DFT results

| compound | symmetry | system | functional | remark | result |
|---|---|---|---|---|---|
| monoclinic HfO$_{2}$ | P2$_{1}$/c, #14 | Sn$_{Hf}$-C$_{O}$ associate, O site (4 × Hf, 2.14–2.25 Å), q = -2 | DFT (r2SCAN) | such values missed their lab check | initial-state O 1s core-level binding-energy shift relative to the perfect crystal (single atom 2.4 Å from the defect center, lower value of the 2 inequivalent sites at that distance) -0.60 eV; initial-state O 1s core-level shift (CLS, binding-energy scale) from pristine bulk for one atom in the shell 2.4 Å from the defect center, higher in value of the shell's 2 site classes -0.39 eV; defect-induced change in the 1s binding energy of one oxygen atom 2.5 Å from the center of the defect (initial-state model, relative to the perfect crystal) -1.06 eV; defect-induced change in the 1s binding energy of one oxygen atom 2.7 Å from the center of the defect (initial-state model, relative to the perfect crystal) -0.32 eV; defect-induced change in the 1s binding energy of one oxygen atom 2.8 Å from the center of the defect (initial-state model, relative to the perfect crystal) -0.43 eV; defect-induced change in the 1s binding energy of one oxygen atom 3.1 Å from the center of the defect (initial-state model, relative to the perfect crystal) -0.25 eV |
| alpha-quartz SiO2 | P3221 | S on O's site next to interstitial Na, charge -1 | DFT (r2SCAN) | such values missed their lab check | defect-induced change in the 1s binding energy of one oxygen atom 3.8 Å from the center of the defect (initial-state model, relative to the perfect crystal) -0.06 eV; defect-induced change in the 1s binding energy of one oxygen atom 4.1 Å from the center of the defect (initial-state model, relative to the perfect crystal) -0.03 eV; defect-induced change in the 1s binding energy of one oxygen atom 4.4 Å from the center of the defect (initial-state model, relative to the perfect crystal) -1.17 eV; defect-induced change in the 1s binding energy of one oxygen atom 4.5 Å from the center of the defect (initial-state model, relative to the perfect crystal) -1.66 eV; defect-induced change in the 1s binding energy of one oxygen atom 4.8 Å from the center of the defect (initial-state model, relative to the perfect crystal) -1.54 eV; defect-induced change in the 1s binding energy of one oxygen atom 4.9 Å from the center of the defect (initial-state model, relative to the perfect crystal) -1.23 eV |
| corundum (Al$_{2}$O$_{3}$) | - | H$_{i}$-Mg$_{Al}$ associate, charge state 0 | DFT (r2SCAN) | such values missed their lab check | defect-induced change in the 1s binding energy of one oxygen atom 1.4 Å from the center of the defect (initial-state model, relative to the perfect crystal) 1.80 eV; defect-induced change in the 1s binding energy of one oxygen atom 1.6 Å from the center of the defect (initial-state model, relative to the perfect crystal) -0.13 eV; initial-state O 1s core-level binding-energy shift relative to the perfect crystal (single atom 2.1 Å from the defect center, lower value of the 2 inequivalent sites at that distance) -0.48 eV; initial-state O 1s core-level shift (CLS, binding-energy scale) from pristine bulk for one atom in the shell 2.1 Å from the defect center, higher in value of the shell's 2 site classes -0.33 eV; defect-induced change in the 1s binding energy of one oxygen atom 2.5 Å from the center of the defect (initial-state model, relative to the perfect crystal) -0.34 eV; defect-induced change in the 1s binding energy of one oxygen atom 2.6 Å from the center of the defect (initial-state model, relative to the perfect crystal) 0.06 eV |
| m-ZrO$_{2}$ | - | W$_{Zr}$ defect, charge state +2 | DFT (r2SCAN) | such values missed their lab check | initial-state O 1s core-level shift (CLS, binding-energy scale) from pristine bulk for one atom in the shell 2.2 Å from the defect center, higher in value of the shell's 2 site classes 0.72 eV; defect-induced change in the 1s binding energy of one oxygen atom 3.7 Å from the center of the defect (initial-state model, relative to the perfect crystal) 0.32 eV |
| monoclinic InGaZnO$_{4}$ (indium gallium zinc oxide) | P2/m, #10 | Zr$_{Ga}$ defect, ordered rows of gallium and zinc, defect charge +1 | DFT (r2SCAN) | such values missed their lab check | average initial-state O 1s core-level shift (CLS, binding-energy scale) from pristine bulk for 2 atoms in the shell 2.0 Å from the defect center, lower in value of the shell's 2 environments 0.45 eV; initial-state O 1s core-level binding energy shift relative to the pristine crystal, averaged over 2 atoms at 2.0 Å from the defect center (higher value of 2 inequivalent site types at that distance) 0.52 eV; defect-induced change in the 1s binding energy of one oxygen atom 2.2 Å from the center of the defect (initial-state model, relative to the perfect crystal) 0.72 eV |